Calculated properties

Task: estimate the r2SCAN meta-GGA result for SnSe2 (space group Fd-3m) (level: amset, length: 16, thickness: 5, oxide: 1, gates: 2, supply: 0.7, off: -8).
Answer: Fröhlich scattering rate for electrons or holes, whichever is lower 78.5 per ps